r²SCAN predicts that the Sc2MnRh3(010) surface (Cmmm, no. 65) (13.1 Å thick film) has a net magnetization of 0.78 μB/atom.

LDA predicts that Sr2Pd4As3 (I-4m2) (remark: doubtful) has a near-Fermi-level density of states (DOS, window half-width ≈ 0.2 eV) of 0.531 states/eV per atom.

HSE06 predicts that Al2CS (I-42d, no. 122) has a cell volume per atom of 15.2 A^3/atom.

r²SCAN+rVV10 predicts that a Fe dopant on an Ir site (FeIr) (site 1 of 2) in Sc4Ir3Ni (I4/mmm, no. 139) (substitution level 1/12) (remark: doubtful: it includes the strain energy of another functional's geometry) has a ΔE_sub of 2.57 eV.

HSE06 gives an Al dopant on a Ge site (AlGe) (site 1 of 3) in RhGe4 (P3121, no. 152) (substitution level 1/24) a near-Fermi-level density of states (DOS, window half-width ≈ 0.4 eV) of 0.196 states/eV per atom.

SOGGA predicts that the ScNbCo2Sb2(100) surface (Pmn21, no. 31) (10.5 Å thick film) has a valence band maximum below the vacuum level of 4.08 eV.

HSE03 predicts that the In4AlP4As(100) surface (I-4m2, no. 119) (8.3 Å thick film) has an E_vac − E_CBM of 3.87 eV.

r²SCAN gives Sr4Mg2BiP3 (Cm, no. 8) a mean Bi–neighbor distance (2 nearest neighbors) of 3.009 Å and a mean P–neighbor distance (2 nearest neighbors) of 2.651 Å.

optB88-vdW gives the La6P5S(010) surface (C2/m, no. 12) (18.9 Å thick film) (remark: doubtful: it includes the strain energy of another functional's geometry) a specific surface energy of 1.53 J/m².

HSE06 gives Co5Cu2 (C2/m) (remark: doubtful: the run may have ended in a false, metastable or unconverged electronic or spin state) a spin polarization P close to the Fermi level of -21.15 %.

HSE06 gives Ge substituting for P (site 1 of 2) in Ga3PAsSb (P3m1) (1 in 8) a ΔE_sub of 1.09 eV.

BEEF-vdW gives a neutral Bi self-interstitial (Bi_{i}) in ScZrBi (I4/mmm, no. 139) (30-site supercell, all Δμ = 0 relative to the elemental phases) (remark: doubtful: it includes the strain energy of another functional's geometry) an E_form of 3.24 eV.

HSE06 gives a neutral Ni vacancy in AgNi2GaF8 (Cmmm) (24-atom cell) a calculated widest band gap in the vicinity of the Fermi level of 2.483 eV, a calculated E_gap (HOMO-LUMO) of 1.659 eV, a net spin magnetic moment per cell of 4 μB and a maximum local spin moment of 1.812 μB.

rev-vdW-DF2 gives Zr3S2Te2Se2 (P1, no. 1) a near-Fermi-level density of states (DOS, window half-width ≈ 0.4 eV) of 0.182 states/eV per atom and an energy of mixing ΔE_mix (reference states: Zr3S2Se4 and Zr3S2Te4, both in space group R3) of 9.312 meV per atom.

r²SCAN gives Cs2ZnSnSe4 (I-42m, no. 121) a cell volume per atom of 32.7 A^3/atom.

HSE06 predicts that a Ti dopant on an In site (TiIn) in HgInAsSe (R3m, no. 160) (substitution level 1/7) has a calculated E_gap (HOMO-LUMO) of 0.312 eV, a net spin magnetic moment per cell of 1 μB and a maximum local spin moment of 0.879 μB.